Calculated properties

- HgSe2Te4Zn5 (P3m1, trigonal): PET-OMAD-S (machine-learned potential) lowest optical phonon at the zone centre (negative if imaginary) 20.84 cm⁻¹, mean lattice thermal conductivity at 300 K 2.805 W/(m K), lattice thermal conductivity across the c axis at 300 K 3.412 W/(m K), lattice thermal conductivity along the c axis at 300 K 1.593 W/(m K), mean lattice thermal conductivity at 300 K with a single isotope of each element 2.866 W/(m K)
- Pt5Pd (P2/m): OFR2 density of states within about 0.4 eV of the Fermi level 1.505 states/eV per atom
- AgI5Zn2 (P1, triclinic), at 3 GPa: PBEsol theoretical smallest direct gap 2.016 eV
- InS2Sc (P6_3/mmc, hexagonal), -4.5% biaxial strain in the (0001) plane: PET-OMAD-S (machine-learned potential) (remark: without LO-TO splitting) highest zone-center phonon 377 cm-1